DFT results

According to HSE06 ΔSCF on r2SCAN geometries, a hydrogen–vacancy defect pair (H_i–V_Sn) in rutile stannic oxide (space group P4_2/mnm) (charge -3, atom: O with 1 H at 0.99 Å and 2 Sn at 2.05 to 2.09 Å, 1.0 Å from the defect) (remark: such values missed their lab check) has a change in oxygen 1s binding energy from its perfect-crystal value of 0.14 eV.